BeNaCl3 (space group #12) by r2SCAN0 -> formation enthalpy -1.84 eV/atom
OsTc2C (space group #156) by r²SCAN -> bulk modulus B 382 GPa
MnLaTeO6 (space group #15) by r²SCAN -> maximum local moment m_max 3.27 Bohr magnetons, magnetization 0.00 T
Cu4NdTe4 (space group #166) by r2SCAN+rVV10 (remark: 4f moments left out) -> net magnetic moment μ 0.00 Bohr magnetons per atom
Ti2BiKO6 (space group #107) by HSE -> theoretical smallest direct gap 4.31 eV, volumetric mass density 5.39 g cm⁻³; vs experiment: K0.5Bi0.5TiO3 (alloy, P4mm): optical gap 3.01 eV (ceramic, direct-gap Tauc plot, UV-visible Tauc plot); K0.5Bi0.5TiO3 (alloy, tetragonal, P4mm): density 5.77 g/cm³ (ceramic, 298 K, X-ray density, powder XRD Rietveld)
Mg8Zr2As3Se7 (space group R3m), no spin by r2SCAN+rVV10 -> volumetric mass density 4.72 g cm⁻³, atomisation energy per atom 4.08 eV/atom, electronic density of states at the Fermi level N(EF) 0.12 per eV per atom
NiMg3O4 (space group #221) by GGA-PBE -> net magnetic moment μ 0.00 Bohr magnetons per atom
ScCsSe2 (space group #194) by r2SCAN+rVV10 -> reaction energy for release of solid selenium 3.35 eV per Se atom, first-step mass loss due to Se release 7.8 %
BiAg3S3 (space group #13) by r2SCAN+rVV10 -> average volume per atom 23.2 Å3/atom
ZnYPO (space group #166) by r²SCAN -> net magnetic moment μ 0.00 Bohr magnetons per atom
La2Pt2Sb (space group C2/c) by r²SCAN -> net magnetic moment μ 0.00 Bohr magnetons per atom
Au2CaO4 (space group #88) by r²SCAN -> net magnetic moment μ 0.00 Bohr magnetons per atom